We ran HSE06@PBE on the (10-10) surface of InAlS3 [R-3] (5.5 Å film) and found that its calculated direct band gap is 2.780 eV.
When a neutral O self-interstitial in theta-Al₂O₃ (30-atom cell, O-rich growth conditions) is calculated with MACE-MPA-0 (machine-learned potential), the E_f is 2.27 eV.
When the neutral S vacancy in AuCrS₂ [R-3m] (32-atom cell, μi = μi(pure element)) is calculated with DFT (PBEsol), the E_f is 2.36 eV.
When a (111) film of PtNi₃ (approx. thickness 8 Å, Fe instead of the outermost Pt) is calculated with DFT (PBE), the density of states N(E) averaged over approximately EF ± 0.2 eV is 1.380 states/eV per atom, the DOS spin polarization near EF is -75.74 % and the largest local magnetic moment (spin contribution) is 3.076 μ_B.
We ran DFT (PBE) on neutral vanadium on the Ta site in TaV₄Mo [F-43m] (periodic cell with 24 atoms) and found that its density of states N(E) averaged over approximately EF ± 0.4 eV is 0.721 states/eV per atom.
We ran PBE+D3 on the (10-11) surface of lonsdaleite (C) [P63/mmc] (4.8 Å film, hydrogen-capped) and found that its calculated energy band gap is 3.03 eV. Experiment gives bulk C (diamond) a band gap of 5.5 eV (indirect, CVD diamond, EELS).
We ran DFT-LDA on CdSnTe₃(11-20) surface [R3m] (8.7 Å thick film) and found that its calculated energy band gap is 0.68 eV.
We ran HSE06@PBE on AlB₂P₂Sb(11-20) surface [P3m1] (7.2 Å thick film) and found that its E_vac − E_CBM is 4.23 eV.
We ran DFT (PBE) on ZrNb₃C₄ [R-3m] and found that its density of states N(E) averaged over approximately EF ± 0.4 eV is 0.324 states/eV per atom.
When a Nb-on-W substitution (site 4 of 4) in ordered WS₁.₂₅Te₀.₇₅ [P3m1] (1 out of 12) is calculated with PBE+D3(BJ), the calculated energy gap between occupied and unoccupied states is 0.000 eV.
We ran PET-MAD-S 1.6 (machine-learned potential) on neutral Ga on the P site in GaAlPN [Pmm2] (32-atom cell, μi = μi(pure element)) and found that its E_f is 1.93 eV.
When the (11-20) surface of PbSnSe2 [R-3m] (4.3 Å film) is calculated with optB88-vdW, the surface energy σ is 0.31 J/m².